hexagonal La₂O₃(0001) hydroxylated to 10.0 OH groups/nm², O atom (bonded to C, and to La of the surface; accepting an H bond from O) of intact adsorbed HCOOH, 0.83 nm⁻² coverage / r²SCAN on r²SCAN+rVV10 geometries (remark: one of several forms of this termination; the surface is metastable, as it has a lower form; at best metastable, as a reacted form is lower; a bond of the surface opens) / atoms-in-molecules (AIM) charge on O in the ground state: -1.33 e
amorphous In-Ga-Zn oxide (In:Ga:Zn = 2:1:2), O atom (bonded to 1 Ga and 2 Zn; 3.50 Å from the defect) at an O vacancy (charge +2; the missing O was bonded to 2 In and 1 Zn; nearest metals In at 2.2 Å, In at 2.3 Å, Zn at 2.5 Å, Zn at 2.9 Å and Ga at 3.5 Å) / LAK on r²SCAN geometries (remark: such values missed their lab check; a learned potential made the glass) / nuclear quadrupole coupling constant C_Q of ¹⁷O: 3.80 MHz
amorphous In-Ga-Zn oxide (In:Ga:Zn = 1:1:4), Zn atom (bonded to 4 O; 3.68 Å from the defect) at an O vacancy holding two H (charge +2; as one H on metal and a hydroxyl; the missing O was bonded to 2 In and 2 Zn; nearest metals In at 1.9 Å, Zn at 2.1 Å, Zn at 2.2 Å, Ga at 3.1 Å and In at 3.2 Å) / r2SCAN (remark: not checked against measurements; a learned potential made the glass; without the cell's charged background, about 0.2 eV higher per unit of positive charge; with the core hole its sign may differ) / Zn 1s XPS binding energy shift (initial-state approximation) referenced to the mean of all Zn sites in the defect-free film: 0.05 eV / Zn 1s binding energy shift without final-state effects, relative to the same atom in the absence of the defect: 0.00 eV
zincite (ZnO), Li_Zn-Li_Zn pair, charge -1, spin 1/2, about C1 symmetry, nucleus: O with 2 Zn at 1.98 to 1.99 Å and 1 Li at 2.04 Å, with the most spin / r²SCAN on HSE06 geometries / oxygen-17 quadrupole coupling constant (QCC): -9.40 MHz / integrated spin magnetization in the atom's Voronoi volume: 0.620 electrons
β-Ga2O3 (C2/m), interstitial As, charge +5 / PBEsol / on-site spring constant k_min of arsenic in the most compliant direction: 29.5 eV/Å² / on-site force constant of As along the intermediate principal axis: 30.2 eV/Å² / largest eigenvalue of the on-site force-constant matrix of As: 41.2 eV/Å²
NbOI₂-structured NbOI₂ in the monolayer limit, subjected to -1% biaxial strain, after structural optimization of a polar input geometry / LDA (remark: not checked against measurements; it has no polar well) / M–O chain-axis lattice parameter: 3.795 Å / repeat distance along the halogen-bridged axis: 7.328 Å / vertical centre-to-centre distance between the highest and lowest atoms: 4.55 Å / ΔdM–M, long minus short metal–metal distance across the halogen bridges: 1.213 Å / σ_2D along the metal–oxygen chains (tensile > 0): -2.75 N/m / 2D stress along the halide-bridging axis, tensile taken as positive: -0.74 N/m
W diffusion along the coincidence interface of Rh(111) with Si-terminated 3C-SiC(111), matched at 4:3 surface cells, rotated by 30°, SiC strained by 0.7% and 0.7% / RPBE (remark: the same calculation in r2SCAN missed its lab check; an idealized interface) / energy of the segregated solute minus that at its most stable site in bulk Rh: -0.07 eV
monoclinic HfO2 (P21/c), N on O's site next to Zr on Hf's site, charge 0, spin 1/2, on the O site with 3 Hf at a mean 2.08 Å, about C1 symmetry, nucleus: N with 2 Hf at 2.10 to 2.11 Å and 1 Zr at 2.19 Å, part of the defect and with the most spin / HSE06 (remark: this charge is never the stable one) / ¹⁴N isotropic hyperfine coupling constant: 16.0 MHz / ¹⁴N anisotropic hyperfine constant b (A∥ = a + 2b): 36.1 MHz / ¹⁴N nuclear quadrupole coupling constant: 6.62 MHz / EFG asymmetry parameter η: 0.05 / integrated spin magnetization in the atom's Voronoi volume: 0.847 electrons / PAW-sphere s spin population of the atom: 0.016 electrons
ZB InP, P_In-Sn_In pair, charge-state-specific ground-state geometry / DD-r²SCAN (remark: the pair may not be bound) / Ω_rel for q = +3 with EF at the valence-band maximum: -8.4 Å^3 / ΔV_rel (q = +3, EF = EC): 33.7 Å^3 / (dE_f/dε_∥)_min over orientations, (001) biaxial strain, tension positive, q = +3, EF = E_VBM: 30 meV/% / maximum dE_f/dε over defect orientations for biaxial tensile strain in the (001) plane, q = +3, EF at the VBM: 41 meV/% / strain sensitivity of the defect formation energy under [110] uniaxial tensile stress, signed minimum over orientations (q = +3, Fermi level at VBM): 15 meV/% / max ∂E_form/∂ε for [110] uniaxial stress, tension positive, maximum taken over orientations, charge state q = +3, εF = VBM: 22 meV/%
O_i point defect near the interface of a-SiO₂ on a-InGaZnO₄, distance to interface 1 = 3.7 Å, in a-InGaZnO₄, CN(O) = 1 at q = +2, CN(Ga) = 2 and CN(In) = 1 at q = -2, EF - E_VBM(a-InGaZnO₄) = 0, μ referenced to O₂ molecules / HISS (remark: one site in one model; its depth differs with its charge; not checked against measurements) / E_f (q = -1): 3.89 eV
gas-phase oxidative addition Pt(CH3)2(cod) + HF → PtH(CH3)2(cod)F, cod: 1,5-cyclooctadiene / PW6B95-D3(BJ)//ωB97X-D3(BJ) (remark: the same calculation in ωB97M-V missed its lab check on transition metals' reaction enthalpies; the path may end in a higher isomer of the product) / enthalpy change from reactants to products at 298 K: 52.7 kJ mol⁻¹
O interstitial in amorphous In-Ga-O (In:Ga = 2:1), at a site where it rests at charge 0 as a peroxide ion, with O bonded to Ga at 2.14 Å, In at 2.24 Å, In at 2.44 Å, and O bonded to Ga at 2.05 Å, In at 2.23 Å, In at 2.40 Å, In at 2.63 Å / HSE06 (remark: a learned potential made the glass; not checked against measurements, and a related check on crystals missed; a single hole may be bound too weakly; one site in one model; a lower form of another sort isn't counted) / effective two-electron correlation energy (U_eff): -0.44 eV
a Si vacancy near the interface of HfO2/SiO2 on Si0.75Ge0.25(001) strained to Si, 3.1 Å into the Si0.75Ge0.25 from interface 4, the lower (001) face of Si0.75Ge0.25 against SiO2, at a site bonded to 2 Ge + 2 Si, Fermi level at the VBM of Si0.75Ge0.25, against Si / HISS (remark: one site in one model; not converged with the cell's size; not checked against measurements) / E_f (q = -1): 4.75 eV / E_f (q = -2): 5.79 eV
gas-phase dissociation Al(OEt)3 → Al(OEt)2 + OEt / CCSD(T)//ωB97X-D3(BJ) (remark: not checked against measurements; a structure keeps a stray imaginary mode) / bond dissociation energy (BDE) at 0 K: 4.98 eV
Si(110):H (1 H per top Si), etch step H2O2(g) → H2O (near the surface, with no covalent bond to it) + O (on the site's own Si and its neighbour Si), with the surface's Si-Si (the named bond) parted (the first reaction of H2O2 near the Si-Si chain bond of (*Si)(*SiH)2Si(OH)), supercell cross-section 1.25 nm² / HSE06-D3(BJ)//r²SCAN+rVV10 (remark: its k-points omit Γ, so the gap may be too wide) / computed pre-reaction bandgap of the thin slab with surface states: 2.51 eV / HOMO level of the slab before the etch step (E_vac = 0): -5.63 eV / lowest unoccupied level of the slab relative to the vacuum level before reaction: -3.12 eV / computed thin-slab energy gap with the products still on the surface, taking surface states into account: 2.48 eV
a-In–Ga–Zn–O with cation ratio In:Ga:Zn = 2:3:1, Ga atom (bonded to 5 O at 1.81 to 2.00 Å), quenched, defect-free, sample ID 3 / LAK on r²SCAN geometries (remark: such values missed their lab check; a learned potential made the glass) / nuclear quadrupole coupling constant C_Q of ⁷¹Ga: -12.3 MHz
pristine p(2×2)-reconstructed Ge(100) with buckled dimers, adsorbed product of the step AlCl3 → AlCl2* + Cl*, 0.78 nm⁻² coverage / r²SCAN on r²SCAN+rVV10 geometries (remark: the product may have lower forms) / ΔE_vac relative to the adsorbate-free surface: 0.88 eV
amorphous In-Ga-Zn oxide (In:Ga:Zn = 2:1:3), O atom (neighbours Ga at 1.85 Å (which has 4 O), Zn at 1.93 Å (4 O), Zn at 1.98 Å (4 O); 2.48 Å from the defect) at an O vacancy holding one H (charge -1; as H on metal; the missing O was bonded to 2 In and 1 Ga; nearest metals In at 1.9 Å, Ga at 1.9 Å, In at 2.4 Å, Zn at 2.6 Å and Zn at 3.3 Å) / r2SCAN (remark: such values missed their lab check; a learned potential made the glass; it may ionize in a larger cell; metals trap two of the electrons, and in HSE06 such forms are almost never as stable as charge +1) / nuclear quadrupole coupling constant C_Q of ¹⁷O: 4.79 MHz / EFG asymmetry parameter η: 0.72
Li atom dissolved interstitially in amorphous Mo₂C, seeded in the largest open-volume sites and relaxed, site-averaged / r2SCAN (remark: this method missed its lab check; a learned potential made the glass; single hops understate the barrier to diffusion) / Em of the easiest single hop: 1.34 eV / E_sol at the TS of the minimum-barrier hop (vs. bulk Li): 1.87 eV
gaseous SiFBr2, name: dibromofluorosilyl radical / G0W0@ωB97X-D3(BJ)//ωB97X-D3(BJ) (remark: not checked against measurements) / binding energy of occupied level 13, counted from the highest, with levels of like energy grouped: 25.2 eV / binding energy of occupied level 14, counted from the highest, with levels of like energy grouped: 37.8 eV
H-adsorbed Nb(110) (θ = 13.0 H/nm², initially adsorbate-free surface), 0.92 nm^2 surface supercell / r²SCAN+rVV10 / nbb,broken per simulation cell: 0
near-interface Si dangling bond with three Si back-bonds at HfSiO₄/Si(001), 0.5 Å into the Si from interface 2, the lower (001) face of Si against HfSiO4, total charge 0, reaction: Si• + HCl → Si-Cl + H / r2SCAN (remark: one path at one site in one model; the released atom ends up bonded, not free; not checked against measurements) / EIS − E(DB⁰) − E(HCl, gas): 0.20 eV / energy of the reaction-path end point relative to the neutral dangling bond and HCl at infinite separation: -1.12 eV
the second intermediate in the aqueous cleavage of the Hf-O bond of Hf(OH)3-OHf(OH)3 (a cluster model of HfO2) by HF2⁻, 4 further explicit waters, etchant at 1 mol/L, a path on which the metal first binds the new group; at this point: with the bond whole and a new group other than water on the metal / ωB97M-V/SMD//B3LYP-D4 / WBI of the Hf–O bond to the leaving group: 0.51 / q_IAO(central Hf): 1.79 e / net atomic charge of the leaving O from IAO population analysis: -0.83 e
amorphous In-Ga-Zn oxide (In:Ga:Zn = 1:1:2), O atom (bonded to 2 Ga and 1 Zn at 1.89 to 1.93 Å), defect-free, quenched sample 8 / LAK on r²SCAN geometries (remark: such values missed their lab check; a learned potential made the glass) / nuclear quadrupole coupling constant C_Q of ¹⁷O: 3.20 MHz